Calculated properties

Ag<sub>4</sub>CuIrNi (Cm) by DFT-PBEsol -> formation energy 0.28 eV/atom
C<sub>2</sub>GeSi<sub>5</sub>Sn<sub>2</sub> (Cm) by PET-OMAD-S (machine-learned potential) -> formation energy 0.31 eV/atom
BiSb3Te6 (Imm2) by r2SCAN+SOC (remark: doubtful: it includes the strain energy of another functional's geometry) -> formation energy 0.01 eV/atom
Ba<sub>4</sub>CoGa<sub>8</sub>Ni<sub>3</sub> (Cm) by DFT-PBEsol -> formation energy -0.42 eV/atom